W3Mo3SnGe [R3], in the Nb3Mo3SnGe lattice | HSE06 | N(E) within ~0.2 eV of EF: 0.441 states/eV per atom
Ba2NiAgAs2 [P-6m2] | PBEsol (remark: doubtful) | 300 K lattice-scattering resistivity in the basal plane: 23.56 μΩ cm | phonon contribution to the c-axis resistivity at 300 K: 4312 μΩ cm | electron-phonon coupling parameter: 0.466 | mean free path of electrons at 300 K: 10.75 nm
TiRuAl2 [F-43m] | PET-MAD-S 1.6 (machine-learned potential) | softest optical mode frequency at q = 0 (negative if unstable): 173.4 cm^-1 | average lattice thermal conductivity at 300 K: 11.83 W/m-K | mean κ_lat of the monoisotopic crystal at T = 300 K: 12.17 W/m-K
La3O2S [P-3m1] | PBEsol | product of resistivity and electron mean free path in the ab plane: 17.54 10⁻¹⁶ Ω m² | ρλ along the c-axis: 14.26 10⁻¹⁶ Ω m² | polycrystalline Poisson's ratio ν (Hill average): 0.282 | polycrystalline longitudinal elastic wave velocity vl: 5.279 km/s | polycrystalline shear wave velocity: 2.909 km/s | Debye temperature ΘD from the average sound velocity: 362.2 K
Sc2RhPd [Fm-3m] | PET-MAD-S 1.6 (machine-learned potential) | softest optical mode frequency at q = 0 (negative if unstable): 117.3 cm^-1
PbSnSe2 [P4/mmm], -0.8% biaxial strain in the (001) plane | LDA | volume: 26 Å³/atom
Co4N [Pm-3m], +1.6% biaxial strain in the (001) plane | rVV10 | magnetic moment: 1.3 μB/atom
Ta2WN3 [P-62c], in the Ta2NbN3 lattice | HSE03+SOC | N(E) within ~0.4 eV of EF: 0.306 states/eV per atom
C5N4 [R3c], at a pressure of 1.5 GPa | rVV10 | softest optical mode frequency at q = 0 (negative if unstable): 71.12 cm^-1
Sn2GeSi [P3m1] | PET-MAD-S 1.6 (machine-learned potential) (remark: without LO-TO splitting) | highest optical phonon frequency at Γ: 438 cm^-1
Ag2CdSiSSe3 [Cm], -1% (001) biaxial strain | TASK | computed band gap: 1.7 eV
BaMg2O3 [Immm], -1.5% biaxial strain in the (010) plane | r2SCAN | volume: 13 Å³/atom